RuIn32As7P24(01-1) surface in P1 by r²SCAN => surface energy 0.64 J m-2
Cu11In9(110) surface in P2/m by r²SCAN => surface energy 1.06 J m-2
HfCoZn(010) surface in Imma, slab: large by r²SCAN => E_ads(F) from r2SCAN -3.017 eV
Zr2CN in R-3m by RPA on RPBE's orbitals, for r²SCAN's lowest face => surface energy in the random phase approximation 1.88 J m-2